* thorium digermanide [No. 63], elements: metals: r2SCAN meta-GGA ΔE for the lowest-energy site swap of two unlike atoms 2.94 eV